Calculated properties

When HgGeBiSb [P-4] (2 + 2 superlattice) is calculated with SevenNet-l3i5 (machine-learned potential), the ΔH_f is 0.13 eV/atom.
When Au1 B4 Mg1 [No. 191] (2 + 2 superlattice) is calculated with DFT (PBEsol), the ΔH_f is 0.26 eV/atom.
We ran MACE-MPA-0 (machine-learned potential) on Cr2 In1 Mn3 [No. 123] and found that its ΔH_f is 0.09 eV/atom.
We ran r2SCAN meta-GGA on MoWPt4Co2 [C2/m] (2 + 2 superlattice) (remark: doubtful: it includes the strain energy of another functional's geometry) and found that its ΔH_f is -0.15 eV/atom.
We ran r2SCAN meta-GGA on In2 Ir1 Sn2 [No. 125] (2 + 2 superlattice) and found that its ΔH_f is -0.16 eV/atom.
We ran DFT-LDA on H1 In1 Se1 [No. 2] (remark: doubtful: it includes the strain energy of another functional's geometry) and found that its ΔH_f is -0.31 eV/atom.
We ran DFT-LDA on Sc2InAlN4 [Pm] (remark: doubtful: it includes the strain energy of another functional's geometry) and found that its ΔH_f is -1.63 eV/atom.
When ordered Hf0.5Ti0.5Ge2 [No. 38] is calculated with rMS-RPBEl (remark: doubtful: it includes the strain energy of another functional's geometry), the ΔH_f is -0.50 eV/atom.
We ran DFT (PBEsol) on B2 Co1 Sc1 [No. 38] and found that its ΔH_f is -0.32 eV/atom.
We ran DFT (PBEsol) on Mg2Zn2S2SeTe [Pmm2] (1 + 1 superlattice) and found that its ΔH_f is -0.90 eV/atom.
When Au2 Cl8 Cs1 K1 [No. 5] (1 + 1 superlattice) is calculated with AM05 (remark: doubtful: it includes the strain energy of another functional's geometry), the ΔH_f is -0.96 eV/atom.
We ran PET-OMAD-S (machine-learned potential) on Ag1 Cu2 Na1 S6 Zr2 [No. 38] (1 + 1 superlattice) and found that its ΔH_f is -1.06 eV/atom.
We ran MS2 on Ag2 P2 Sn1 [No. 164] (remark: doubtful: it includes the strain energy of another functional's geometry) and found that its ΔH_f is 0.20 eV/atom.
When NaLiPbGeCl6 [R3] is calculated with HSE06 hybrid DFT, the ΔH_f is -1.36 eV/atom.
When Ag2 As1 P1 Sn1 [No. 10] (1 + 1 superlattice) is calculated with SevenNet-0 (machine-learned potential), the ΔH_f is 0.07 eV/atom.
We ran r2SCAN meta-GGA on NbWB4 [R-3m] (2 + 2 superlattice) and found that its ΔH_f is -0.51 eV/atom.
When Ni1 Ta1 [No. 51] is calculated with HSE06 hybrid DFT, the ΔH_f is -0.08 eV/atom.
When Cr3Ge [P63/mmc] is calculated with HSE06 hybrid DFT, the ΔH_f is 0.78 eV/atom.
We ran BEEF-vdW on Nb2SiC [P63/mmc] and found that its ΔH_f is -0.59 eV/atom.
We ran PET-OMat-S (machine-learned potential) on NbMnNi2 [I4/mmm] and found that its ΔH_f is -0.15 eV/atom.
We ran PET-OMat-S (machine-learned potential) on B1 Fe1 Mn1 [No. 125] (2 + 2 superlattice) and found that its ΔH_f is -0.35 eV/atom.
When C1 N2 Zn1 [No. 166] is calculated with rVV10, the ΔH_f is -0.09 eV/atom.
When Fe2Pt3Co [P4/mmm] is calculated with r²SCAN+rVV10 (remark: doubtful: it includes the strain energy of another functional's geometry), the ΔH_f is -0.27 eV/atom.
When Ca1 Ge1 Ni1 Pd1 Si1 [No. 28] (2 + 2 superlattice) is calculated with MS-PBEl (remark: doubtful: it includes the strain energy of another functional's geometry), the ΔH_f is -0.63 eV/atom.
We ran r2SCAN meta-GGA on Bi2 Cd1 Zn2 [No. 164] and found that its ΔH_f is 0.10 eV/atom.
We ran r2SCAN meta-GGA on Cu3AsSe2S2 [P-42m] (2 + 2 superlattice) and found that its ΔH_f is -0.23 eV/atom.
We ran GAM on Pd1 Pt1 V6 [No. 200] (1 + 1 superlattice) and found that its ΔH_f is -0.14 eV/atom.
When Cu2 Mg1 S4 Sn1 [No. 111] is calculated with SCAN+rVV10 (remark: doubtful: it includes the strain energy of another functional's geometry), the ΔH_f is -0.75 eV/atom.
When Cu5 Ni5 Ti2 [No. 51] (2 + 2 superlattice) is calculated with MACE-MPA-0 (machine-learned potential), the ΔH_f is -0.19 eV/atom.
When IrSi2 [C2/m] is calculated with DFT (PBEsol), the ΔH_f is -0.54 eV/atom.
When Cu2 Mo1 Ti3 [No. 123] is calculated with DFT (PBEsol), the ΔH_f is -0.10 eV/atom.
When MoSi2-type TaNi2 is calculated with MS2 (remark: doubtful: it includes the strain energy of another functional's geometry), the ΔH_f is -0.28 eV/atom.